InAl5As6 in P-3m1, Ge substituting for As (site 2 of 3), 1 in 18 by DFT (PBEsol) → DOS near E_F (about ±0.4 eV) 0.328 states/eV per atom
Fe3Ni2 in Immm, (001) slab, thickness t = 13.1 Å by DFT (LDA) (remark: doubtful: it includes the strain energy of another functional's geometry) → surface energy σ 2.84 J/m^2
Pt5InAs in P4/mmm, Pt_As^{0} center, 28 atoms/cell by DFT (PBE) → DOS near E_F (about ±0.4 eV) 0.498 states/eV per atom
ordered NbAs0.5P0.5 in Imm2, (010) slab, thickness t = 15.3 Å by DFT (PBEsol) → DOS near E_F (about ±0.2 eV) 0.432 states/eV per atom
Fe2PtNi9 in Cmmm by EAM (force field) → Voigt–Reuss–Hill shear modulus 72.40 GPa, aggregate Young's modulus Y (VRH) 191.4 GPa, polycrystalline Poisson's ratio ν (Hill average) 0.322
SnGe3SeSTe2 in Pm by DFT (PBE) → E_form -0.19 eV per atom
Cu, (111) slab, thickness t = 16.5 Å by DFT (PBEsol) → workfunction 4.94 eV; vs observed: work function = 4.76 eV ((111) face, photoelectric)
HfTi2GeO8 in Pmmm, V_O^{0} center (next to 2 Ge and 1 Ti), pure-element reservoirs, 36-atom supercell by DFT (PBEsol) → formation energy E_f 4.13 eV